{"formula": "Zn2Sn2SiGeO10", "sg": "C2", "xc": "r²SCANh", "calculated band gap [eV]": 3.83}
{"formula": "tetragonal VBa2S4", "sg": "I4/mmm", "case": "(100)-oriented surface, t_film = 11.5 Å", "xc": "HSE06", "calculated band gap [eV]": 0.00}